At the DFT-HSE06 level, the (100) face of monoclinic Y2Sc2InN5 (yttrium scandium indium nitride) in No. 12 (9.6 Å film) shows a valence band maximum below the vacuum level of 3.1 eV.
At the PBE+D3 level, a 2D form of monoclinic ordered BiSbSe1.5Te1.5 in No. 12 (2 layers) shows a valence band maximum below the vacuum level of 5.1 eV.
At the DFT (LDA) level, a 2D form of monoclinic ordered Hf0.5Zr0.5SSe in No. 10 (2 layers) shows a valence band maximum below the vacuum level of 6.0 eV.
At the DFT-HSE06 level, a sheet of InSbSe3 (remark: doubtful) shows a valence band maximum below the vacuum level of 6.2 eV.
According to DFT-PBE, an orthorhombic CdSnO3(001) slab (8.3 Å film) has a valence band maximum below the vacuum level of 6.6 eV.
At the DFT (LDA) level, the (11-20) surface of InGaAsSb in R3m (8.5 Å film) shows a valence band maximum below the vacuum level of 4.9 eV.
At the DFT (LDA) level, a sheet of WTe2 shows a valence band maximum below the vacuum level of 5.0 eV.
According to DFT-r2SCAN, a marcasite-type OsP2(010) slab (5.9 Å film) has a valence band maximum below the vacuum level of 5.3 eV.